Simulation summary

When the sodium-silver pair (Na$_{\mathrm{Zn}}$–Ag$_{\mathrm{Zn}}$) in zinc oxide (charge 0, spin 1, about Cs symmetry, nucleus: O with 3 Zn at 1.99 to 2.02 Å and 1 Ag at 2.10 Å, 2.1 Å from the atom with the most spin, mean of 2 alike) is calculated with HSE06, the local p-channel spin population (PAW-sphere projection) is 0.310 electrons.
When a Ga atom (bonded to 4 O; 3.14 Å from the defect) at an O vacancy (charge 0; the missing O was bonded to 3 Ga; nearest metals Ga at 1.5 Å, Ga at 1.6 Å, Ga at 2.2 Å, Ga at 3.1 Å and Zn at 3.5 Å) in amorphous ternary oxide containing gallium and zinc in a mole ratio of 5 to 1 is calculated with r²SCAN (remark: not checked against measurements; a learned potential made the glass; with the core hole its sign may differ), the Ga 1s binding energy shift without final-state effects, relative to the Ga average in the defect-free film is 0.10 eV and the Ga 1s BE shift (initial state only, same atom, defective minus pristine) is 0.07 eV.
When the band of the O-H stretch of OH bonded to Hf and two Zr (one mode per cell) at the reacting site after the step O-H* + HfCl4 → O-HfCl3* + HCl on hydroxylated monoclinic ZrO2(001), with 7.5 bridging OH per nm² (1.1 nm² cell) is calculated with r2SCAN+rVV10 (remark: such values missed their lab check in r2SCAN+rVV10; the product may have lower forms), the ω$_{harm}$ is 3749 1/cm, the fundamental frequency in the Morse oscillator model is 3560 1/cm and the ν̃_harm with H replaced by ²H is 2728 1/cm.
We ran PBEsol ΔSCF on r2SCAN+rVV10 geometries on a surface In atom (bonded to 3 P, and to N of the adsorbate; 0.4 Å below the adsorbate-free surface's top heavy atom; one of 2 alike) beside intact adsorbed Hf(NMe2)4 on bare InP(110) (coverage 0.68 per nm²) (remark: its lab check passed, but had no case like this) and found that its In 3d5/2 relative binding energy (substrate line set to zero) is -0.08 eV.
When one impact of a neutral 25 eV Xe atom on Cl-modified Si(100) (10.2 Cl nm⁻² added to the bare p(2×2) buckled-dimer reconstruction) (normal incidence, b = 1.55 Å and 1.81 Å to Cl atoms at 0.7 Å and 1.9 Å below the top respectively, T$_{s}$ = 0 K, depth counted from the highest atom of the host, positive below) is calculated with r2SCAN molecular dynamics (remark: one trajectory, not a mean), the PE gain (t = 74.1 fs) is 6.96 eV, the PE gain (t = 159.6 fs) is 15.47 eV, the PE gain (t = 321.6 fs) is 12.98 eV, the PE gain (t = 474.6 fs) is 9.15 eV, the PE gain (t = 582.6 fs) is 8.07 eV and the PE gain (t = 624.6 fs) is 7.60 eV.
When iridium at the tin position in rutile tin dioxide (P4$_{2}$/mnm, #136) (charge +2, spin 1/2, about D2h symmetry, nucleus: Sn with 6 O at 2.04 to 2.24 Å, 3.77 Å from the atom with the most spin, mean of 4 alike) is calculated with HSE06 (remark: the isotropic part lacks core polarization), the isotropic ¹¹⁹Sn hyperfine coupling constant A$_{iso}$ is 12.0 MHz and the anisotropic ¹¹⁹Sn hyperfine coupling constant b (A∥ = a + 2b) is -3.94 MHz.
We ran r²SCAN on an In atom (bonded to 6 O; 3.46 Å from the defect) at interstitial H (charge -1; as a hydroxyl; nearest metals Zn at 2.4 Å, Zn at 2.7 Å, In at 2.7 Å, In at 2.9 Å and In at 2.9 Å) in amorphous oxide with a metal composition of In:Ga:Zn = 3:1:1 (remark: not checked against measurements; a learned potential made the glass; metals trap two of the electrons, and in HSE06 such forms are almost never as stable as charge +1; includes a lasting rearrangement of the glass; without the cell's charged background, about 0.2 eV higher per unit of positive charge; with the core hole its sign may differ) and found that its In 1s binding energy shift without final-state effects, relative to the In average in the defect-free film is 0.20 eV and its In 1s BE shift (initial state only, same atom, defective minus pristine) is 0.14 eV.
We ran r2SCAN+rVV10 on the reaction H(surface) + 1/2 Br2(g) → Br(surface) + 1/2 H2(g) on Br-for-H exchanged 4H-SiC(000$\bar{1}$) (1.0 per nm²) starting from one H on every top C (0.98 nm² surface cell) (remark: this method missed its lab check on metals; on the hexagonally stacked one of this polytype's two terraces) and found that its mean energy change of the reaction on going from zero to this coverage is -0.05 eV.
We ran r2SCAN on HSE06 geometries on the hydrogen-nitrogen pair (H$_{\mathrm{i}}$–N$_{\mathrm{O}}$) in o-hafnia (Pca2$_{1}$, #29) (charge +1, spin 1/2, on the O site with 3 Hf at a mean 2.10 Å, about C1 symmetry, nucleus: Hf with 6 O at 2.02 to 2.21 Å and 1 N at 2.49 Å, 2.49 Å from the atom with the most spin) (remark: this charge is never the stable one; the electron may be partly the host's own) and found that its ∫(ρ↑ − ρ↓) dV over the atom's Voronoi cell is 0.021 electrons.
We ran ωB97M-V/SMD//B3LYP-D4 on the aqueous cleavage of the Ge-Ge bond of GeH2(GeH3)-GeH3 (a cluster model of germanium) by water (4 further explicit waters, in pure water, direct path with no adduct) (remark: this method missed its lab check; in ωB97M-V/SMD it lies below a neighboring minimum, so is no barrier from that side) and found that its Gibbs free energy of the second transition state (H transfer) relative to the separated reactants at 25 °C is 159.2 kJ mol⁻¹.
We ran LDA on Ba$_{4}$Zr$_{3}$O$_{10}$ (Ruddlesden-Popper) ((001) film, -2% biaxial strain, Cmce, axes of the ideal Ruddlesden-Popper cell with a ≤ b) (remark: the same calculation in PBEsol on the r2SCAN+rVV10 structure missed its lab check; the Ruddlesden-Popper cell can't hold tilts that may lower it) and found that its ε$_{∞}$,aa is 4.75, its relative permittivity at optical frequencies for E ∥ b is 4.75 and its optical permittivity ε$_{∞}$ along c is 4.80.
We ran HSE06 on r2SCAN geometries on Be-doped GaP (F-43m, 6.25% of Ga sites substituted, 1.5×10²¹ cm⁻³) (periodic charge-neutral doping, pristine r2SCAN lattice constants, SOC not included) (remark: not checked against measurements) and found that its rigid-band Fermi energy measured downward from the valence band edge of the dopant-free host at matched hole density is 0.341 eV and its DOS(E$_{F}$) of the pristine host under equivalent rigid-band hole doping is 7.1e+21 per eV per cm³.
When the gas-phase abstraction GaF3 + SiCl3 → GaF2 + SiCl3F is calculated with transition-state theory with Eckart tunneling on PW6B95-D3(BJ)//ωB97X-D3(BJ) (remark: overstated, as the saddle lies below the reactants), the log10 of the high-pressure-limit rate constant (cm³ molecule⁻¹ s⁻¹) at 100 °C is -10.8, the log10 of the high-pressure-limit rate constant (cm³ molecule⁻¹ s⁻¹) at 200 °C is -11.6, the log10 of the high-pressure-limit rate constant (cm³ molecule⁻¹ s⁻¹) at 300 °C is -12.1 and the log10 of the high-pressure-limit rate constant (cm³ molecule⁻¹ s⁻¹) at 400 °C is -12.5.
When antisite arsenic on the gallium sublattice in CuAu-type GaInAs$_{2}$ (overall spin moment 0 μB when the defect charge is +2, 1 μB when it is +1) is calculated with HISS (remark: such barriers missed their lab check, and real ones can be far lower), the ΔE$_{b}$ for electron capture, q = +2 (classical, from potential energy curves along the configuration coordinate) is 0.13 eV, the Marcus electron-capture barrier, q = +2 is 0.12 eV, the classical h⁺ capture barrier (CCD curve crossing, q$_{initial}$ = +1) is 0.09 eV and the non-radiative hole-capture barrier by Marcus theory, starting from charge state +1 is 0.08 eV.
We ran HSE06 on interstitial O in amorphous In2O3 (at a site where it rests at charge 0 as a peroxide ion, with O bonded to In at 2.16 Å, In at 2.22 Å, and O bonded to In at 2.11 Å, In at 2.33 Å, In at 2.53 Å) (remark: a learned potential made the glass; not checked against measurements, and a related check on crystals missed; one site in one model) and found that its ε(0/2-) − E$_{v}$ is 1.36 eV.
We ran LAK on r2SCAN+rVV10 geometries on 2H-WSe$_{2}$ (space group P63/mmc) with Br replacing 2.08% of the Se atoms (6.7×10²⁰ cm⁻³) (bulk layered compound, periodic impurities in the neutral charge state, lattice vectors from r2SCAN+rVV10 before doping, SOC off) (remark: not checked against measurements) and found that its change in VBM energy due to doping, with the host atom cores as reference is -0.029 eV, its unfolded weight at the valence band edge E$_{v}$ is 99 %, its proportion of the VBM wavefunction residing on Br is 0.2 %, its energy of the minority-spin valence band edge relative to the majority-spin edge is 0.008 eV, its shift of the conduction band minimum on doping, referenced to the host atomic cores is -0.073 eV and its spectral weight P$_{Km}$(k) of the conduction band edge state is 94 %.
When molybdenum at the indium position in indium nitride (net charge +3 per defect, number density 1 x 10^20/cm^3, scattering by free charge carriers excluded) is calculated with PBEsol (partly with r2SCAN force constants) + T-matrix and Boltzmann transport (remark: the same calculation in r2SCAN missed its lab check on dopants that give free carriers; the defect's scattering is probably a little low; the change in the bonds probably reaches beyond the atoms calculated; from a small supercell, whose images affect the defect strongly; the host's gap nearly or wholly closes in this functional), the average defect scattering rate of 0.5 THz phonons from the force-constant difference alone is 0.025 ns⁻¹, the average defect scattering rate of 1 THz phonons from the force-constant difference alone is 0.43 ns⁻¹, the average defect scattering rate of 1.5 THz phonons from the force-constant difference alone is 2.7 ns⁻¹, the average defect scattering rate of 2 THz phonons from the force-constant difference alone is 11 ns⁻¹, the average defect scattering rate of 3 THz phonons from the force-constant difference alone is 65 ns⁻¹ and the average defect scattering rate of 4 THz phonons from the force-constant difference alone is 81 ns⁻¹.
When Hf(N(CH3)2)(NH2)Cp adsorbed on Hf/N-terminated HfN(100) is calculated with r2SCAN+rVV10//rev-vdW-DF2 (remark: the same calculation in rev-vdW-DF2 missed its lab check), the E$_{form}$ using solid Hf and CH$_{4}$, NH$_{3}$ and H$_{2}$ gases as references is 3.38 eV.
When the reaction Zn(Me2amd)2* → Zn vacancy + Zn(Me2amd)2(g) (Me2amd = N,N'-dimethylacetamidinate) at a top Zn atom (originally bonded to 4 Cl) on delta-ZnCl$_{2}$ (100) (1.82 nm² surface cell) is calculated with HSE06-D3(BJ)//r2SCAN+rVV10 (remark: not checked against measurements; a state may be metastable), the energy to desorb the etch product is 2.69 eV.
When Be migration by the vacancy mechanism in RuTi (Pm-3m) (on Ti's site, paired with a vacancy of Ti) is calculated with RPBE on r2SCAN geometries (remark: not checked against measurements; may not be converged with the cell's size), the solute–vacancy binding energy (positive = attractive) is -0.30 eV.
We ran HSE06 + transition-state theory with a kT/h prefactor on oxygen vacancy (V_O) close to the interface between amorphous Y$_{2}$O$_{3}$ and amorphous SiO$_{2}$ (0.7 Å into the amorphous Y2O3 from interface 1, total charge 0, reaction: the O vacancy + H2 → 2 H on its cations) (remark: one path at one site in one model; the H2 is bound to the site; not checked against measurements) and found that its base-10 logarithm of the reverse rate constant (s⁻¹) including zero-point energy at 125 °C is -3.6 and its base-10 logarithm of the reverse rate constant (s⁻¹) including zero-point energy at 400 °C is 3.4.
We ran r2SCAN+rVV10 on the etch step (*O)2SiF2 + Cl2(g) → (*O)SiClF2 + *OCl (Cl2 breaking the Si-O back bond) on non-crystalline SiO$_{2}$ with 4.1 F atoms per square nanometre (Si site with initial d(Si–F) = 1.56, 1.58 Å and d(Si–O) = 1.60, 1.61 Å, 1.45 nm² supercell) (remark: not checked against measurements; one patch of a glass that a learned potential made; one site of one small amorphous model; the surface is metastable, as it has a lower form) and found that its pre-reaction adsorption energy, negative for a bound state is -0.37 eV, its reaction energy from the separated reactants to the product is 1.38 eV and its reaction energy from the separated reactants to the product, at the best site found is 1.21 eV.
When an O atom (bonded to 2 In and 1 Ga; 3.59 Å from the defect) at an O vacancy (charge +2; the missing O was bonded to 2 In, 1 Ga and 1 Zn; nearest metals In at 1.9 Å, Ga at 2.0 Å, In at 2.6 Å, In at 2.9 Å and Zn at 3.2 Å) in amorphous oxide with a metal composition of In:Ga:Zn = 3:1:2 is calculated with r²SCAN (remark: such values missed their lab check; a learned potential made the glass; includes a lasting rearrangement of the glass; the sign means little, as η is near 1), the electric quadrupole coupling constant C_Q of the O-17 nucleus is -4.92 MHz and the quadrupolar asymmetry parameter η$_{Q}$ is 0.93.
We ran r2SCAN-D4/SMD//B3LYP-D4 on H$_{2}$O$_{2}$ cleavage of the Sc-N bond in Sc(OH)F(H$_{2}$O)-NHSc(OH)$_{2}$(H$_{2}$O), a cluster model of ScN, in aqueous solution, with the O-O bond of H$_{2}$O$_{2}$ left intact (3 extra explicit H2O, [etchant] = 1 M, incoming ligand coordinates to the metal first) (remark: this method missed its lab check; the metal has fewer neighbors than in many solids, so may react far more easily than its film; the metal may hold too few waters; ωB97M-V's barriers on metals are below measured ones; forms with a further bridge, which can be much lower, were left out) and found that its activation free energy at 25 °C (largest rise from the reactants or any earlier minimum, on or off the pathway) is 45.2 kJ mol⁻¹ and its decadic logarithm of the Eyring–Polanyi rate per bond in s⁻¹ at 25 °C with etchant at 1 mol dm⁻³ is 4.9.
We ran RPBE on rescaled r2SCAN geometries on a freestanding 1.08 nm (0001) film of osmium (P6$_{3}$/mmc, #194) (5 atomic planes, ordered array of 7.7 Cl adatoms per nm² on the upper surface) and found that its electronic density of states D(E$_{F}$) per atom of the conducting material is 1.10 states/(eV atom).
When the reaction Ru(Me-amd)2(CO)2* → Ru(Me-amd)(CO)2* + Me-amd* on Ru(0001) precovered with 4.4 C2H5 per nm² (1.59 nm² cell, Me-amd: N,N'-dimethylacetamidinate) is calculated with r2SCAN+rVV10//rev-vdW-DF2 (remark: the same calculation in rev-vdW-DF2 missed its lab check on clean surfaces' barriers; the layer rearranges into a higher form than its reference, and a lower one may exist; the search may have missed a lower arrangement of the layer; DFT didn't follow the whole path), the activation barrier relative to the adsorbed reactant is 0.45 eV and the transition-state energy referenced to the vapor-phase reactant is -2.10 eV.
When Sc on Ge's site in rutile GeO2 (P42/mnm) (charge 0, spin 1/2, about Cs symmetry, nucleus: Sc with 6 O at 1.96 to 2.16 Å, part of the defect, 2.16 Å from the atom with the most spin) is calculated with r2SCAN on HSE06 geometries, the ∫(ρ↑ − ρ↓) dV over the atom's Voronoi cell is -0.009 electrons.
We ran r²SCAN on a Ga atom (bonded to 4 O; 2.84 Å from the defect) at interstitial H (charge +1; as a hydroxyl; nearest metals In at 2.5 Å, Zn at 2.5 Å, Zn at 2.5 Å, Ga at 2.8 Å and Zn at 3.1 Å) in amorphous InGaZnO$_{4}$ (a-InGaZnO$_{4}$) (remark: such values missed their lab check; a learned potential made the glass) and found that its nuclear quadrupole coupling constant C_Q of ⁷¹Ga is 15.0 MHz and its quadrupolar asymmetry parameter η$_{Q}$ is 0.53.
We ran TASK on non-crystalline Ga-Sn oxide with Ga and Sn in a 1:1 molar ratio (remark: a learned potential made the glass; not checked against measurements) and found that its average electron effective mass is 0.309 m_0.
We ran r²SCAN on K at the Σ5 symmetric tilt grain boundary on the (310) plane with [001] tilt axis in fcc Au (solute on the Au site 3.2 Å away from the interface plane, boundary area of 0.54 nm² per solute atom) (remark: this method missed its lab check; may depend strongly on the coverage) and found that its solute binding energy relative to a substitutional site in bulk Au, negative if bound is -1.17 eV.
We ran r2SCAN+rVV10 on the reaction C-H* + ZnEt2 → C-ZnEt* + C2H6 (ligand exchange on a hydrogen-ended surface) on diamond(111) slab whose top C atoms each bear a single H (0.88 nm² surface cell) (remark: not checked against measurements) and found that its E$_{a}$ from the adsorbed state is 2.62 eV, its ΔE$_{TS}$ with reactants at infinite separation as reference is 2.15 eV, its ΔE‡_rev (adsorbed products) is 2.63 eV and its overall energy barrier including desorption (largest rise from any state to a later one) is 2.62 eV.
When the reaction Ti(N(CH3)2)2Cl2* → Ti(N(CH3)2)2Cl* + Cl* on Al-terminated Al3Ti(110) precovered with 8.6 C per nm² (surface cell area 1.4 nm²) is calculated with rev-vdW-DF2 (remark: this method missed its lab check on clean surfaces' barriers; the layer has a lower arrangement that the search missed; the barrier may be too high, as the path starts above the reactants' lowest state; the surface itself rearranges; counts from the reactant's rearranged layer; may include a further rebuilding of the surface; the barrier may be too low, as DFT didn't follow the whole path), the transition-state energy referenced to the vapor-phase reactant is -3.01 eV and the coverage-induced shift of the transition-state energy from its clean-surface value, both relative to the gas phase is -1.36 eV.